La11Pd4Ge6 in C2/m, monoclinic was studied in r²SCAN, where its shortest Pd–Ge bond length equals 2.63 Å, its shortest La–Pd bond length equals 2.93 Å and its shortest La–Ge bond length equals 3.12 Å.
Within r²SCAN, ScHfCo2 in P4/mmm, tetragonal is found to have a shortest Hf–Co bond length of 2.73 Å and a shortest Sc–Co bond length of 2.73 Å.
Within r²SCAN, Ni2H in P-3m1, trigonal is found to have a shortest Ni–H bond length of 1.82 Å.
Within r²SCAN, V4SnGeC2 in P-6m2, hexagonal is found to have a shortest V–C bond length of 2.03 Å, a shortest V–Ge bond length of 2.60 Å and a shortest V–Sn bond length of 2.86 Å.
Within r2SCAN+U, LiScVCl6 in P-31c, trigonal is found to have a shortest Sc–Cl bond length of 2.49 Å, a shortest V–Cl bond length of 2.50 Å and a shortest Li–Cl bond length of 2.64 Å.
Within r2SCAN+rVV10, Li2Cu2TiTe4 in C2/m is found to have a shortest Cu–Te bond length of 2.59 Å, a shortest Li–Cu bond length of 2.80 Å and a shortest Ti–Te bond length of 2.81 Å.
Na3Tl3FeBr8 in C2/m, monoclinic was studied in r2SCAN+U+rVV10, where its shortest Fe–Br bond length equals 2.68 Å, its shortest Na–Br bond length equals 2.93 Å and its shortest Tl–Br bond length equals 3.27 Å.
YSc4Hf in Amm2 was studied in r²SCAN, where its nearest-neighbour Sc–Sc distance equals 3.20 Å, its shortest Sc–Hf bond length equals 3.21 Å and its shortest Y–Sc bond length equals 3.32 Å.
Fr2HgF6 in Fm-3m was studied in r²SCAN, where its shortest Hg–F bond length equals 2.08 Å and its shortest Fr–F bond length equals 3.31 Å.
Sc3Zr5 in Pmm2, orthorhombic was studied in r²SCAN, where its shortest Sc–Zr bond length equals 3.18 Å, its nearest-neighbour Zr–Zr distance equals 3.18 Å and its nearest-neighbour Sc–Sc distance equals 3.21 Å.
LiAcZr2N4 in Cmcm, orthorhombic was studied in r²SCAN, where its shortest Li–N bond length equals 1.92 Å, its shortest Zr–N bond length equals 2.17 Å and its shortest Ac–N bond length equals 2.57 Å.
SrYSi4N7 in P63mc, hexagonal was studied in r²SCAN, where its shortest Si–N bond length equals 1.70 Å, its shortest Y–N bond length equals 2.30 Å and its shortest Sr–N bond length equals 2.93 Å.